When ordered Sn₀.₁₂₅Si₀.₃₇₅Ge₀.₅ (P4̄3m, No. 215) is calculated with r2SCAN, the a-axis lattice constant is 5.687 Å. When a neutral antimony monovacancy in In₄PAs₂Sb (Cmmm, No. 65) (32 atoms per supercell, pure elements as reference) is calculated with PET-OMat-S (machine-learned potential), the formation energy E_f is -0.41 eV. When gamma-LiAlO₂ is calculated with PBE, the a-axis lattice constant is 5.229 Å, the c-axis length is 6.303 Å, the mass density is 2.541 g/cm3, the average nearest-neighbor distance is 1.822 Å and the shortest interatomic contact is 1.775 Å. In the lab, LiAlO2 (P41212) shows a = 5.169, c = 6.268 Å (γ) and a density of 2.55 g/cm³ (γ). We ran vdW-DF-cx on a (112̄0) slab of WN (approximately 7 Å thick, with Ta on the outermost W sites) and found that its electronic DOS in a window of about ±0.2 eV centered on the Fermi energy is 0.492 states/eV per atom. We ran PBE on the (100) surface of TiO2(B) (C2/m) (11.8 Å film) and found that its E_vac − E_CBM is 4.70 eV. Experiment gives TiO2 (rutile, P42/mnm) an electron affinity of 4 eV (single crystal, vacuum-reduced n-type, derived using Au work function 4.9 eV, Au Schottky barrier height). We ran PBE on a zirconium dopant on a tantalum site in HfTa₂NbC₄ (Cmmm, No. 65) (12.5% Zr doping) and found that its electronic DOS in a window of about ±0.4 eV centered on the Fermi energy is 0.306 states/eV per atom. When a germanium dopant on an aluminum site in Mg₂AlNbO₆ (R3, No. 146) (substitution level 1/4) is calculated with LDA, the a-axis lattice constant is 5.032 Å, the c-axis length is 13.66 Å, the average distance from the impurity site to the 6 nearest atoms is 1.940 Å and the relative change in mean atomic volume is 0.814 %. We ran r2SCAN on a scandium dopant on a molybdenum site in WMoSTe₃ (P3m1, No. 156) (substitution level 1/4) (remark: doubtful: it includes the strain energy of another functional's geometry) and found that its substitution energy is -0.28 eV.